Simulation summary

rhombohedral Ga<sub>5</sub>N<sub>2</sub>P<sub>2</sub>Sb (11-20) (space group R3m) (7.3 Å thick film) was studied in PBEsol, where its E<sub>surf</sub> equals 0.34 J/m².

A neutral O vacancy (site 8 of 12) in CdGa5Al5O16 (space group Cm) (27-atom cell) was studied in r2SCAN, where its average outward relaxation of the first-neighbor shell around the defect equals -0.157 angstrom and its max. displacement of host atoms equals 0.966 angstrom.

hexagonal molybdenum mononitride (space group P6<sub>3</sub>/mmc) was studied in WC, where its N(E) within ~0.4 eV of E<sub>F</sub> equals 0.452 states/eV per atom.

The (110) surface of MgZrCo2 (space group Fm-3m) (6.5 Å film) was studied in LDA, where its work function Φ equals 4.32 eV.

The point defect Ir_Ru in RuLaCa₂O₆ (space group R-3) (substituted fraction x = 1/4) was studied in LDA (remark: doubtful: the moment doesn't fit the electron count, so bands are partly filled on this k-mesh), where its calculated gap between the highest occupied and lowest unoccupied levels equals 0.000 eV.

Within SG4, L12 TaCo3 (space group Pm-3m) is found to have a N(E) within ~0.4 eV of E<sub>F</sub> of 1.075 states/eV per atom.

tetragonal Ti<sub>5</sub>WZn<sub>2</sub> (100) (space group I4/mmm) (9.0 Å thick film) was studied in r2SCAN, where its E<sub>surf</sub> equals 2.09 J/m².

Within PBEsol, a neutral Zr-on-Sn antisite in Zr6CoSn2 (space group P-62m) (27-atom cell) is found to have a N(E) within ~0.4 eV of E<sub>F</sub> of 1.026 states/eV per atom.

Within LDA, monoclinic Mg<sub>2</sub>Sn<sub>2</sub>GeO<sub>8</sub> (100) (space group C2/m) (5.0 Å thick film) is found to have an electron affinity (EA) of 4.33 eV.

A Ge atom occupying an Al lattice site (Ge<sub>Al</sub>) in hexagonal TiPtAl (space group P6<sub>3</sub>/mmc) (1 out of 12) was studied in r2SCAN, where its a-axis length equals 4.404 angstrom, its lattice parameter c equals 5.447 angstrom, its mean distance between the dopant and its 11 nearest neighbours equals 2.759 angstrom and its volume change per atom equals 0.209 %.

A neutral In vacancy (site 3 of 6) in In6Ga2N5As3 (space group P3m1) (48-atom cell, from the pure elements) was studied in SevenNet-l3i5 (machine-learned potential), where its formation energy equals 3.95 eV.

triclinic Ti<sub>2</sub>N<sub>2</sub>O (space group P1) was studied in r2SCAN, where its calculated maximum gap around the Fermi energy equals 1.435 eV and its calculated gap between the highest occupied and lowest unoccupied levels equals 1.435 eV.

A neutral vacant Sr site (Va<sub>Sr</sub>) in rhombohedral BaSrTe<sub>2</sub> (space group R3m) (calculated in a cell of 28 atoms) was studied in HSE06 (remark: doubtful: a hybrid seldom loses a moment, so this one has probably kept a false state from its start), where its calculated maximum gap around the Fermi energy equals 2.428 eV, its total spin magnetic moment of the cell equals 0.000 μB and its largest local spin magnetic moment μ<sub>spin</sub> equals 0.000 μB.

Within PBEsol, orthorhombic PdIn<sub>2</sub> (010) (space group Fddd) (12.3 Å thick film) is found to have a N(E) within ~0.2 eV of E<sub>F</sub> of 0.428 states/eV per atom.

cubic calcium hexafluoroplumbate(IV) (space group Fm-3m) was studied in LC-ωPBE, where its calculated maximum gap around the Fermi energy equals 11.82 eV and its calculated gap between the highest occupied and lowest unoccupied levels equals 11.82 eV.

Within HSE06, rhombohedral GaAl<sub>5</sub>N<sub>5</sub>P (space group R3) is found to have a calculated maximum gap around the Fermi energy of 3.354 eV and a calculated gap between the highest occupied and lowest unoccupied levels of 3.354 eV.